{"formula": "LuO6V2 (100)", "sg": "P-1, No. 2", "case": "O-terminated, with O and V beneath", "xc": "r2SCAN+U", "outward relaxation of surface O atoms relative to the slab center [Å]": -1.12}
{"formula": "Au4Ho (101)", "sg": "I4/m, No. 87", "case": "Au-terminated, with Au and Ho beneath", "xc": "r²SCAN", "outward relaxation of surface Au atoms relative to the slab center [Å]": -0.12}
{"formula": "AgF5Sn (110)", "sg": "C2/c, No. 15", "case": "Ag-terminated, with F beneath", "xc": "r²SCAN", "outward relaxation of surface Ag atoms relative to the slab center [Å]": -1.40}
{"formula": "Ba2V3O9", "sg": "P21", "case": "(001) surface, ending in O over BaO", "xc": "r²SCAN", "outward relaxation of surface O atoms relative to the slab center [Å]": 0.04}
{"formula": "PtSiZr (001)", "sg": "Pnma, No. 62", "case": "Pt-terminated, with Si beneath", "xc": "r²SCAN", "outward relaxation of surface Pt atoms relative to the slab center [Å]": -0.28}
{"formula": "Ta3W", "sg": "Immm", "case": "(011) surface, ending in half a plane of Ta over Ta and W", "xc": "r²SCAN", "outward relaxation of surface Ta atoms relative to the slab center [Å]": -0.27}
{"formula": "Al20Cr2U (110)", "sg": "Fd-3m, No. 227", "case": "terminated by half a plane of CrAl, with 2 Al beneath", "xc": "r²SCAN", "outward relaxation of surface Cr atoms relative to the slab center [Å]": 0.01, "outward relaxation of surface Al atoms relative to the slab center [Å]": -0.32}
{"formula": "Cu2GaSr (10-14)", "sg": "R-3m, No. 166", "case": "Cu-terminated, with SrGa beneath", "xc": "r²SCAN", "outward relaxation of surface Cu atoms relative to the slab center [Å]": -0.30}
{"formula": "O6SrW2 (001)", "sg": "C2/m, No. 12", "case": "terminated by half a plane of Sr, with 3 O beneath", "xc": "r2SCAN+U", "outward relaxation of surface Sr atoms relative to the slab center [Å]": -0.47}
{"formula": "BaGa3Sr (010)", "sg": "Cmcm, No. 63", "case": "Ba-terminated, with Ga beneath", "xc": "r²SCAN", "outward relaxation of surface Ba atoms relative to the slab center [Å]": 0.05}
{"formula": "C3Nb2Zr2 (001)", "sg": "C2/m, No. 12", "case": "Nb-terminated, with C beneath", "xc": "r²SCAN", "outward relaxation of surface Nb atoms relative to the slab center [Å]": -0.12}
{"formula": "BaVO2(PO4)", "sg": "P21/c", "case": "(010) surface, ending in O over Ba", "xc": "r²SCAN", "outward relaxation of surface O atoms relative to the slab center [Å]": -0.29}
{"formula": "cubic Laves phase Au2Na (100)", "case": "terminated by half a plane of Na, with 2 Au beneath", "xc": "r²SCAN", "outward relaxation of surface Na atoms relative to the slab center [Å]": -0.11}
{"formula": "ZrI3", "sg": "P63/mcm", "case": "(21-30) surface, ending in 0.5 I (out of ZrI) over half a plane of I, half a plane of I, ZrI0.5 (out of ZrI) and I", "xc": "r2SCAN+rVV10", "outward relaxation of surface I atoms relative to the slab center [Å]": 0.00}
{"formula": "NaO2Y (24-1)", "sg": "C2/c, No. 15", "case": "NaO2Y-terminated, with NaO2Y beneath", "xc": "r²SCAN", "outward relaxation of surface Na atoms relative to the slab center [Å]": 0.09, "outward relaxation of surface Y atoms relative to the slab center [Å]": -0.08}
{"formula": "AlSc2 (10-10)", "sg": "P63/mmc, No. 194", "case": "ScAl-terminated, with 2 Sc beneath", "xc": "r²SCAN", "outward relaxation of surface Sc atoms relative to the slab center [Å]": 0.04, "outward relaxation of surface Al atoms relative to the slab center [Å]": -0.11}
{"formula": "Ga2Mg4Sr (001)", "sg": "Cmmm, No. 65", "case": "terminated by half a plane of SrMg2, with Mg2Ga2 beneath", "xc": "r²SCAN", "outward relaxation of surface Sr atoms relative to the slab center [Å]": -0.39, "outward relaxation of surface Mg atoms relative to the slab center [Å]": -0.36}
{"formula": "BaBiFMn (101)", "sg": "P4/nmm, No. 129", "case": "Ba-terminated, with MnF beneath", "xc": "r2SCAN+rVV10", "outward relaxation of surface Ba atoms relative to the slab center [Å]": -0.27}
{"formula": "Al3FeO8Zn2 (01-12)", "sg": "R-3m, No. 166", "case": "terminated by half a plane of Al2O4, with Zn beneath", "xc": "r2SCAN+U", "outward relaxation of surface Al atoms relative to the slab center [Å]": -0.13}
{"formula": "Cr2S4Ti (20-1)", "sg": "C2/m, No. 12", "case": "S-terminated, with Cr beneath", "xc": "r²SCAN", "outward relaxation of surface S atoms relative to the slab center [Å]": -0.02}
{"formula": "AuCu3-type In3Y (110)", "case": "terminated by half a plane of YIn, with 2 In beneath", "xc": "r²SCAN", "outward relaxation of surface Y atoms relative to the slab center [Å]": -0.21, "outward relaxation of surface In atoms relative to the slab center [Å]": 0.06}
{"formula": "C3Hf2Nb (10-12)", "sg": "P-3m1, No. 164", "case": "C3Hf2Nb-terminated, with C3Hf2Nb beneath", "xc": "r²SCAN", "outward relaxation of surface C atoms relative to the slab center [Å]": 0.00, "outward relaxation of surface Hf atoms relative to the slab center [Å]": -0.07, "outward relaxation of surface Nb atoms relative to the slab center [Å]": -0.19}
{"formula": "InRhSm (10-10)", "sg": "P-62m, No. 189", "case": "Sm-terminated, with Rh beneath", "xc": "r²SCAN", "outward relaxation of surface Sm atoms relative to the slab center [Å]": -0.22}
{"formula": "MoPt2Si3 (120)", "sg": "Pmc21, No. 26", "case": "Si-terminated, with Mo beneath", "xc": "r²SCAN", "outward relaxation of surface Si atoms relative to the slab center [Å]": -0.26}